Simulation summary

CuLuO₂ (space group P6₃/mmc, no. 194)
functional: r2SCAN meta-GGA
electronic dielectric constant: 4.80
ionic dielectric constant: 5.70
optical refractive index: 2.19
Δn: 0.176
below-bandgap Fresnel reflectance: 0.139
α_el: 7.72 Å³ per formula unit

pyrochlore V₂Dy₂O₇
functional: r²SCAN+U and HSE06
electronic dielectric constant: 5.53
ionic dielectric constant: 152
optical refractive index: 2.35
Δn: 0.000
below-bandgap Fresnel reflectance: 0.163
α_el: 17.9 Å³ per formula unit